First-principles data

Q: What does DFT (r2SCAN) give for RbTe2O6 in Fd-3m (r2SCAN structure) (remark: its Fermi surface is small, so slight doping could change this greatly)?
A: The ballistic conductance per area (across the (001) plane) is 0.0461 ×10¹⁵ S/m², the ballistic conductance per area (across the (110) plane) is 0.0506 ×10¹⁵ S/m² and the ballistic conductance per area (across the (111) plane) is 0.0523 ×10¹⁵ S/m².

Task: estimate the r2SCAN+rVV10 result for initially bare Mo(110), after adsorbing 3.6 S per nm² (0.84 nm² cell).
Answer: number of broken back bonds in the cell 0.0

Task: estimate the r2SCAN ΔSCF on r2SCAN+rVV10 geometries result for an Al atom (bonded to 2 C and Cl, and to 3 Ir of the surface) of intact adsorbed AlMe2Cl on bare Ir(111) surface (areal coverage of 0.98 per square nanometer) (remark: its lab check passed, but had no case like this; partly dissociated, with a bond stretched by over 18%; its calibration, in a metal, may not carry over).
Answer: core-level Al 2p3/2 binding energy (from the Fermi level, calibrated to one measured line) 72.93 eV

Task: estimate the optB88-vdW//rev-vdW-DF2 result for CHCCHCCHCO adsorbed on the Ru (0001) facet (remark: the same calculation in rev-vdW-DF2 missed its lab check).
Answer: formation energy (against CH4(g), H2O(g) and H2(g)) 5.57 eV

Q: What does r2SCAN with semicore states give for an O atom (bonded to 2 Ga and 1 Zn at 1.83 to 1.99 Å) in amorphous Ga-Zn-O with Ga:Zn = 1:2 (pristine structure from quench run 2) (remark: such values missed their lab check; a learned potential made the glass)?
A: The quadrupole coupling C_Q of ¹⁷O is 4.35 MHz.

Task: estimate the r2SCAN-D4/SMD//B3LYP-D4 with no outer waters result for the aqueous conversion of [Ce(SO4)2(H2O)5] (distorted capped square antiprismatic, singlet, ligand bound by 4 sulfuryl O) to [Ce(SO4)2(H2O)6] (capped square antiprismatic, singlet, ligand bound by 3 sulfuryl O) (balanced by liquid water; ligand, in any protonation state: sulfate) (remark: not checked against measurements).
Answer: standard Gibbs energy change at 25 °C 3.6 kJ/mol

Task: estimate the DD-PBE0 on HSE06 geometries result for B on Si's site next to interstitial Cr in diamond cubic Si in Fd-3m (charge +1, spin 2, about Cs symmetry, nucleus: Si with 1 B at 2.09 Å and 3 Si at 2.39 Å, 4.32 Å from the atom with the most spin) (remark: the isotropic part lacks core polarization).
Answer: isotropic ²⁹Si hyperfine coupling a -8.93 MHz and axial ²⁹Si hyperfine coupling b (A∥ = a + 2b) -0.48 MHz

Q: What does CCSD(T)//PBE0-D3(BJ) give for the gas-phase reaction TiCl3(OtBu) → TiCl3 + OtBu (remark: not checked against measurements)?
A: The bond dissociation enthalpy at 298 K is 428.7 kJ/mol.